Computed values

r²SCAN run on Sr2MnHfS5 (Cmc21) finished: shear modulus of elasticity = 26.2 GPa, modulus of elasticity in tension = 65.5 GPa, Poisson's ratio (μ) = 0.25, crystal density = 4.52 g/cm³, bulk modulus = 41.6 GPa, universal anisotropy = 0.82
r²SCAN run on TaVRuGa (F-43m) finished: real part of the dielectric function at 633 nm = 31, imaginary part of the dielectric function at 633 nm = 27
r²SCAN run on hexagonal CaRh₆Ge₃Sb (P-6m2, no. 187) finished: real part of the dielectric function at 633 nm = -1.1, imaginary part of the dielectric function at 633 nm = 22
r2SCAN+rVV10 run on monoclinic Tl₂YPuS₄ (P2/m, no. 10) finished: 6s-projected electron count per Tl site in the occupied bands = 1.9, occupied Tl 6s band centre relative to the VBM = -4.83 eV, 6p-projected electron count per Tl site in the occupied bands = 0.9, 4d-projected electron count per Y site in the occupied bands = 1.7, 6d-projected electron count per Pu site in the occupied bands = 2.0, 5f-projected electron count per Pu site in the occupied bands = 5.3
r2SCAN+U shifted to the HSE06 gap run on trigonal BaMnIrO₆ (P312, no. 149) finished: refractive index in the long-wavelength limit = 2.38, high-frequency dielectric constant ε∞ = 5.68, n(589 nm) = 2.60, optical anisotropy Δn in the long-wavelength limit = 0.209, 589 nm birefringence = 0.402, direct absorption onset at α = 1 μm⁻¹ = 2.00 eV
r2SCAN+U run on triclinic MgCo₄P₁₂O₃₆ (P1, no. 1) finished: d(log moment)/d(log volume) = 0.00, bulk modulus = 81.2 GPa
HSE06 run on Ni2Mn3Nb(PO4)6 (P1) finished: calculated bandgap = 2.67 eV
r²SCAN run on monoclinic Sb₄O₅Br₂ (P2₁/c, no. 14) finished: hole DOS effective mass = 0.69 m_0, effective density of states at the valence band edge at 300 K = 1.4e+19 cm⁻³, VB1–VB2 splitting = 0.31 eV
r²SCAN run on rhombohedral NiPt (R-3m, no. 166) finished: C_abs/V of a small sphere in water (400–700 nm) = 14 μm²/μm³, C_abs/V of a small sphere in water (700–1350 nm) = 3.0 μm²/μm³
r²SCAN run on monoclinic KEuCr₂O₈ (C2/m, no. 12) finished: ∂Eg/∂p = 14.5 meV/GPa, calculated dE_g/d ln V = -0.22 eV, calculated direct band gap deformation potential ∂Eg,dir/∂ln V = -0.51 eV, d(log moment)/d(log volume) = -0.01, bulk modulus = 15.3 GPa
r²SCAN run on orthorhombic HgPdRh₂O₆ (Cmmm, no. 65) finished: formation enthalpy = -0.76 eV per atom
r2SCAN+rVV10 run on monoclinic C₈H₂₀AuF₆N₄P (C2/m, no. 12) finished: 2p-projected electron count per N site in the occupied bands = 3.4, occupied N 2p band centre relative to the VBM = -5.10 eV, 1s-projected electron count per H site in the occupied bands = 0.7, occupied H 1s band centre relative to the VBM = -5.46 eV, 5d-projected electron count per Au site in the occupied bands = 9.5, occupied Au 5d band centre relative to the VBM = -1.97 eV